First-principles data

When P42/nmc tetragonal Hf0.5Zr0.5O2, Cr on 12.5% of cation sites, compensating O vacancies on 3.12% of O sites (relaxed lattice parameters and positions (zero stress), one Hf14Zr14Cr4O62 SQS, no configurational averaging) is calculated with r²SCAN+rVV10 (remark: the tetragonal cell is distorted, and is tetragonal only on average), the mean Bader charge of Cr is 1.87 e, the mean Bader charge of Hf is 2.73 e, the mean Bader charge of Zr is 2.69 e and the mean Bader charge of O is -1.34 e.

When Cr-doped polar orthorhombic ZrO2 (Pca2₁) with Cr on 6.25% of cation sites and charge-compensating vacancies on 1.56% of O sites (relaxed lattice parameters and positions (zero stress), one Zr30Cr2O63 SQS, no configurational averaging) is calculated with r²SCAN+rVV10, the mean Bader charge of Cr is 1.87 e, the mean Bader charge of Zr is 2.68 e and the mean Bader charge of O is -1.34 e.

We ran r²SCAN+rVV10 on Cr-doped monoclinic Hf0.5Zr0.5O2 (P21/c) with Cr on 18.8% of cation sites and charge-compensating vacancies on 4.69% of O sites (relaxed lattice parameters and positions (zero stress), one Hf13Zr13Cr6O61 SQS, no configurational averaging) (remark: the atoms moved further after the cell was relaxed, which leaves some stress) and found that its mean Bader charge of Cr is 1.86 e, its mean Bader charge of Hf is 2.71 e, its mean Bader charge of Zr is 2.68 e and its mean Bader charge of O is -1.33 e.